Simulation summary

reaction MoF6* + Si* → MoF5* + SiF* on Si-terminated Mo3Si(110) precovered with 8.9 Si per nm², 1.35 nm² cell
functional: optB88-vdW//rev-vdW-DF2
remark: the same calculation in rev-vdW-DF2 missed its lab check on clean surfaces' barriers; the barrier may be far too high, as the path may not begin at the reactant's lowest pose; the barrier may be too low, as DFT didn't follow the whole path; DFT didn't follow the whole path
reaction barrier referenced to the separately adsorbed reactants: 1.24 eV